At the RPBE level, the (0001) surface of Mg2Ni3P (R-3m) shows a RPBE molecular adsorption energy of N₂ of -0.13 eV.
According to RPBE, the (112) facet of tetragonal CeThSi₄ (I4̄m2) has a RPBE molecular adsorption energy of N₂ of -0.12 eV.
At the RPBE level, the (01-18) surface of Ti4C3P (R-3m) shows a RPBE molecular adsorption energy of N₂ of -0.05 eV.
At the RPBE level, the (51-1) surface of Ni8ZnSi2 (C2/m) shows a RPBE molecular adsorption energy of N₂ of -0.23 eV.
According to RPBE, the (114) surface of Ti5Al11 (P4mm) has a RPBE molecular adsorption energy of N₂ of -0.84 eV.
At the RPBE level, the (010) facet of orthorhombic ScGa₂ (Cmmm) shows a RPBE molecular adsorption energy of N₂ of -0.27 eV.
According to RPBE, the (0001) facet of rhombohedral Sc₃Fe₇B₂ (R3̄m) has a RPBE molecular adsorption energy of N₂ of -1.38 eV.
At the RPBE level, the (011̄8) facet of rhombohedral ScTi₃N₄ (R3̄m) shows a RPBE molecular adsorption energy of N₂ of -0.08 eV.
At the RPBE level, the (112) facet of orthorhombic Zr₂Co₂Zn (Immm) shows a RPBE molecular adsorption energy of N₂ of -0.87 eV.
According to RPBE, the (01-18) surface of Ti4C2ON (R-3m) has a RPBE molecular adsorption energy of N₂ of -0.23 eV.
According to RPBE, the (-111) surface of CoNi7Ge8 (P-1) has a RPBE molecular adsorption energy of N₂ of -0.28 eV.
According to RPBE, the (110) facet of inverse Heusler Fe₂CoSi (F4̄3m) has a RPBE molecular adsorption energy of N₂ of -0.37 eV.
According to RPBE, the (001) facet of tetragonal Mn₃Co₄Ga (I4/mmm) has a RPBE molecular adsorption energy of N₂ of -0.47 eV.